DFT results

Task: estimate the PBE result for K2GeAs2 (Ibam, orthorhombic).
Answer: orientationally averaged effective hole mass (harmonic average) 0.973 m0

Task: estimate the r2SCAN result for Cd3Hg3Be5ZnS12 (P31m) (-4.5% biaxial strain in the (0001) plane).
Answer: orientationally averaged effective hole mass (harmonic average) 0.414 m0, E_strained − E_unstrained 31.84 meV per atom and avg. in-plane stress (+ = tension) -5.903 GPa

Q: What does r2SCAN give for cubic BiLi3 (Fm-3m, cubic) (uniaxial [111] strain of -2.25%, laterally clamped)?
A: The orientationally averaged effective hole mass (harmonic average) is 0.219 m0, the E_strained − E_unstrained is 2.841 meV per atom and the uniaxial stress (tension positive) is -2.146 GPa.

Task: estimate the PBE result for Cd2Mg2SSeTe2 (Pmm2, orthorhombic) (remark: doubtful).
Answer: orientationally averaged effective hole mass (harmonic average) 0.308 m0

Q: What does PBEsol give for HfGe2Si3N8 (Cm, monoclinic) (uniaxial [001] strain of +2.4%, laterally clamped) (remark: doubtful)?
A: The orientationally averaged effective hole mass (harmonic average) is 0.836 m0.

Q: What does PBEsol give for Ge3Si11 (Imm2) (-1.5% uniaxial strain along [100]) (remark: doubtful: the gap is so narrow that the bands may be inverted)?
A: The orientationally averaged effective hole mass (harmonic average) is 0.193 m0.

Q: What does PBE give for RbCuMnS2 (I-4m2) (-3% biaxial strain in the (001) plane) (remark: doubtful)?
A: The orientationally averaged effective hole mass (harmonic average) is 0.640 m0.

Q: What does LDA give for Al3Ga5N8 (Cm, monoclinic) (-1.2% equibiaxial strain in (001))?
A: The orientationally averaged effective hole mass (harmonic average) is 0.583 m0.

Task: estimate the GFN1-xTB (tight binding) result for 21R-SiC (+1% equibiaxial strain in (11-20)).
Answer: orientationally averaged effective hole mass (harmonic average) 0.970 m0, E_strained − E_unstrained 3.147 meV per atom and avg. in-plane stress (+ = tension) 4.423 GPa
Experiment gives unstrained SiC (phase not stated) a hole mass of 1 m_e (mean value).

Q: What does PBEsol give for Zn3SeTe2 (P3m1, trigonal) (-2% equibiaxial strain in (0001))?
A: The orientationally averaged effective hole mass (harmonic average) is 0.227 m0, the E_strained − E_unstrained is 7.777 meV per atom and the avg. in-plane stress (+ = tension) is -2.349 GPa.

Q: What does PBE+D3 give for KCsF2 (P4/mmm, tetragonal) (remark: doubtful)?
A: The orientationally averaged effective hole mass (harmonic average) is 1.671 m0.

Task: estimate the LDA result for B6N5As (R32) (at 3 GPa).
Answer: orientationally averaged effective hole mass (harmonic average) 0.469 m0